First-principles data

HSE06 predicts that C_Zn in cubic ZnTe has a C–Zn nearest-neighbour bond length for charge -3 of 1.92 Å and an off-center displacement of C (charge state -3) of 2.61 Å.